Computed values

Q: What does r²SCAN+rVV10 give for C15H16O5 [P-1]?
A: The electron band mass is 9.00 m_e.

Task: estimate the r²SCAN+rVV10 result for C10H10N4O2S2 [P-1].
Answer: average Bader charge of C 0.24 e, average Bader charge of H 0.14 e, average Bader charge of O -1.22 e, average Bader charge of N -0.46 e and average Bader charge of S 0.22 e

Q: What does r2SCAN give for BaIn3RhSn [No. 51]?
A: The principal component of the electric field gradient at the tin site is 7.22 ×10²¹ V/m² and the ηQ(Sn) is 0.19.

Task: estimate the r2SCAN result for CsRb3Zn2H8 [P-3m1].
Answer: mh (∥ ab) 4.4 m_e and hole effective mass along c 2.6 m_e

Task: estimate the r2SCAN result for PbThI6 [P-31c].
Answer: r2SCAN band gap without spin-orbit coupling 2.66 eV

Q: What does r2SCAN give for SSe3Ti3 [No. 176]?
A: The CIELAB lightness L* is 66, the CIE a* is -6, the b* is 8 and the chroma C* is 10.

Q: What does r2SCAN give for FePd8Pt2 [C2/m]?
A: The principal component of the electric field gradient at the iron site is -0.60 ×10²¹ V/m² and the ηQ(Fe) is 0.31.

Q: What does r2SCAN give for Al6Ga3Zn2 [No. 166]?
A: The Re(ε) at 633 nm is -55 and the imaginary part of the dielectric function at 633 nm is 22.

Task: estimate the r²SCAN+U result for MnO6Tb2Zn [No. 14].
Answer: Mn local moment (4f moments not included) 2.62 μB

Task: estimate the r²SCAN+rVV10 result for C7H2F5NO [No. 14].
Answer: principal component of the electric field gradient at the oxygen site -13.4 ×10²¹ V/m², ηQ(O) 0.58, O NQCC (absolute value) 8.31 MHz, highest O NQR frequency 2.36 MHz, principal component of the electric field gradient at the nitrogen site -5.59 ×10²¹ V/m² and ηQ(N) 0.44

Q: What does r2SCAN give for Cu7Ag [C2/m]?
A: The Drude plasma frequency is 8.59 eV, the rms Fermi velocity ⟨v_F²⟩^(1/2) is 11.1 ×10⁵ m/s, the product of electrical resistivity ρ and carrier mean free path λ is 7.52 ×10⁻¹⁶ Ω m², the ħω_p,min is 8.46 eV, the ħω_p (max) is 8.74 eV and the ρλ along the most favorable axis is 7.30 ×10⁻¹⁶ Ω m².

Q: What does r2SCAN give for AlCuLu [No. 189]?
A: The principal component of the electric field gradient at the lutetium site is -7.35 ×10²¹ V/m², the ηQ(Lu) is 0.54, the Lu NQCC (absolute value) is 620 MHz, the highest Lu NQR frequency is 129 MHz, the principal component of the electric field gradient at the aluminum site is 0.53 ×10²¹ V/m² and the ηQ(Al) is 0.06.